Au8Ge3Bi3 [C2/m, No. 12]; DFT (r2SCAN); mean Au Bader volume: 22.3 Å3; mean Ge Bader volume: 16.8 Å3; mean Bi Bader volume: 25.1 Å3
RbCu2SbBr6 [R-3, No. 148]; r2SCAN+rVV10; mean Rb Bader volume: 29.1 Å3; mean Cu Bader volume: 18.2 Å3; mean Sb Bader volume: 20.9 Å3; mean Br Bader volume: 38.2 Å3
Ca2ScMgO [P4/mmm, No. 123]; DFT (r2SCAN); mean Ca Bader volume: 16.0 Å3; mean Sc Bader volume: 25.1 Å3; mean Mg Bader volume: 40.2 Å3; mean O Bader volume: 16.1 Å3
EuYRh2B2N2 [P4mm, No. 99]; DFT (r2SCAN); mean Eu Bader volume: 16.3 Å3; mean Y Bader volume: 14.0 Å3; mean Rh Bader volume: 16.1 Å3; mean B Bader volume: 5.4 Å3; mean N Bader volume: 15.6 Å3
SbS2 [P2_1, No. 4]; r2SCAN+rVV10; mean Sb Bader volume: 21.8 Å3; mean S Bader volume: 25.2 Å3
C32H16GeI4N8 [P-1, No. 2]; r2SCAN+rVV10; mean Ge Bader volume: 8.6 Å3; mean C Bader volume: 9.9 Å3; mean N Bader volume: 14.7 Å3; mean H Bader volume: 6.8 Å3; mean I Bader volume: 48.5 Å3
LiSr2Pd4As3 [P-4m2]; DFT (r2SCAN); mean Li Bader volume: 3.5 Å3; mean Sr Bader volume: 18.3 Å3; mean Pd Bader volume: 22.2 Å3; mean As Bader volume: 21.8 Å3
Nb3Pt4Ga2 [C2/m, No. 12]; DFT (r2SCAN); mean Nb Bader volume: 13.3 Å3; mean Pt Bader volume: 19.3 Å3; mean Ga Bader volume: 12.0 Å3
BaLaGaSe4 [P2_1/m, No. 11]; r2SCAN+rVV10; mean Ba Bader volume: 27.7 Å3; mean La Bader volume: 22.2 Å3; mean Ga Bader volume: 13.2 Å3; mean Se Bader volume: 34.5 Å3
La2Ir4Ga3Ge [P-4m2, No. 115]; DFT (r2SCAN); mean La Bader volume: 20.5 Å3; mean Ir Bader volume: 23.3 Å3; mean Ga Bader volume: 13.2 Å3; mean Ge Bader volume: 15.5 Å3
Hf2CrZn [P4/mmm]; DFT (r2SCAN); mean Hf Bader volume: 16.5 Å3; mean Cr Bader volume: 18.2 Å3; mean Zn Bader volume: 19.2 Å3
Ba2ZnIn3Sn4 [P-4m2, No. 115]; DFT (r2SCAN); mean Ba Bader volume: 30.3 Å3; mean Zn Bader volume: 23.0 Å3; mean In Bader volume: 28.0 Å3; mean Sn Bader volume: 34.0 Å3
RbScSe2 [P6_3/mmc, No. 194]; r2SCAN+rVV10; mean Rb Bader volume: 27.1 Å3; mean Sc Bader volume: 11.0 Å3; mean Se Bader volume: 35.1 Å3
Ba4YCo3O12 [Cm, No. 8]; r2SCAN+U; mean Ba Bader volume: 22.3 Å3; mean Y Bader volume: 11.5 Å3; mean Co Bader volume: 6.5 Å3; mean O Bader volume: 12.6 Å3
Ca6PoSe5 [C2/m]; r2SCAN+rVV10; mean Ca Bader volume: 14.1 Å3; mean Po Bader volume: 47.2 Å3; mean Se Bader volume: 38.9 Å3
Pd2Ag4Au3 [C2/m, No. 12]; DFT (r2SCAN); mean Pd Bader volume: 16.4 Å3; mean Ag Bader volume: 15.6 Å3; mean Au Bader volume: 18.6 Å3
Fr2NaPuI6 [Fm-3m, No. 225]; r2SCAN+U; mean Fr Bader volume: 50.8 Å3; mean Na Bader volume: 9.8 Å3; mean Pu Bader volume: 22.5 Å3; mean I Bader volume: 56.6 Å3
KIn5S8 [C2/m, No. 12]; DFT (r2SCAN); mean K Bader volume: 23.5 Å3; mean In Bader volume: 15.9 Å3; mean S Bader volume: 29.1 Å3
K2LuIO6 [Fm-3m]; DFT (r2SCAN); mean K Bader volume: 16.4 Å3; mean Lu Bader volume: 11.7 Å3; mean I Bader volume: 8.1 Å3; mean O Bader volume: 13.7 Å3
KAs2F7 [P2_1/c, No. 14]; r2SCAN+rVV10; mean K Bader volume: 18.1 Å3; mean As Bader volume: 14.7 Å3; mean F Bader volume: 15.0 Å3
Rb2AgVS4 [Fddd, No. 70]; r2SCAN+rVV10; mean Rb Bader volume: 27.8 Å3; mean Ag Bader volume: 21.7 Å3; mean V Bader volume: 9.5 Å3; mean S Bader volume: 33.2 Å3
Sc2Ni2Si [Immm]; DFT (r2SCAN); mean Sc Bader volume: 11.2 Å3; mean Ni Bader volume: 17.3 Å3; mean Si Bader volume: 19.4 Å3
Hf2PdCu [P4/mmm, No. 123]; DFT (r2SCAN); mean Hf Bader volume: 14.8 Å3; mean Pd Bader volume: 21.9 Å3; mean Cu Bader volume: 18.0 Å3
SrZnAs2 [Pnma, No. 62]; DFT (r2SCAN); mean Sr Bader volume: 19.3 Å3; mean Zn Bader volume: 14.3 Å3; mean As Bader volume: 29.4 Å3
La2MnInSe5 [Cmc2_1, No. 36]; r2SCAN+rVV10; mean La Bader volume: 21.5 Å3; mean Mn Bader volume: 13.5 Å3; mean In Bader volume: 19.9 Å3; mean Se Bader volume: 29.9 Å3
C11H18Cl3N2NbO2 [P-1]; r2SCAN+rVV10; mean N Bader volume: 12.2 Å3; mean H Bader volume: 6.4 Å3; mean Nb Bader volume: 11.3 Å3; mean C Bader volume: 9.8 Å3; mean O Bader volume: 11.1 Å3; mean Cl Bader volume: 31.8 Å3
AcMgOsO6 [P312, No. 149]; DFT (r2SCAN); mean Mg Bader volume: 4.5 Å3; mean Ac Bader volume: 22.6 Å3; mean Os Bader volume: 9.4 Å3; mean O Bader volume: 14.8 Å3
CaCu3Pt4O12 [Im-3, No. 204]; DFT (r2SCAN); mean Ca Bader volume: 11.1 Å3; mean Cu Bader volume: 9.7 Å3; mean Pt Bader volume: 12.2 Å3; mean O Bader volume: 10.2 Å3
BaAu4In2Al [R-3m, No. 166]; DFT (r2SCAN); mean Ba Bader volume: 28.2 Å3; mean Au Bader volume: 26.7 Å3; mean In Bader volume: 21.1 Å3; mean Al Bader volume: 7.6 Å3
YCoZn [Pnma, No. 62]; DFT (r2SCAN); mean Y Bader volume: 15.9 Å3; mean Co Bader volume: 19.9 Å3; mean Zn Bader volume: 18.2 Å3
Nb14WPd [Cmmm, No. 65]; DFT (r2SCAN); mean Nb Bader volume: 17.2 Å3; mean W Bader volume: 20.8 Å3; mean Pd Bader volume: 20.1 Å3
InAsF6 [R-3]; DFT (r2SCAN); mean In Bader volume: 28.1 Å3; mean As Bader volume: 5.0 Å3; mean F Bader volume: 14.6 Å3